At the r2SCAN level, an O atom (bonded to 2 Ga and 2 Zn; 3.38 Å from the defect) at an O vacancy (charge +2; the missing O was bonded to 1 In, 1 Ga and 1 Zn; nearest metals Zn at 1.7 Å, In at 2.1 Å, Ga at 2.9 Å, Zn at 3.2 Å and Zn at 3.5 Å) in non-crystalline InGaZnO4 formed by cooling at 270 kelvin per picosecond (remark: such values missed their lab check; a learned potential made the glass; includes a lasting rearrangement of the glass) shows a ¹⁷O quadrupolar coupling constant C_Q of -3.63 MHz and an EFG tensor asymmetry of 0.63.